First-principles data

Y₃MnO₆ (space group Cmc2₁, orthorhombic); PBE+U; lattice constant a: 9.028 Å; lattice constant b: 10.90 Å; lattice constant c: 5.433 Å